According to r2SCAN on r2SCAN+rVV10 geometries, reacted HCl (split into Cl (on Al) and H (on O)) on a-Al<sub>2</sub>O<sub>3</sub> functionalized with OH at 7.2 groups/nm² (0.90 nm⁻² coverage) (remark: one small patch, and a learned potential made the glass; the surface is metastable, as it has a lower form; other products may be lower) has a vacuum level (VL) shift due to the adsorbate, referenced to the adsorbate-free surface of -0.25 eV.